Computed values

HSE06+D3(BJ) predicts that a Te dopant on a Se site (site 3 of 3) in titanium triselenide in No. 11 (1 in every 24 substituted) has an energy of substitution of 0.76 eV.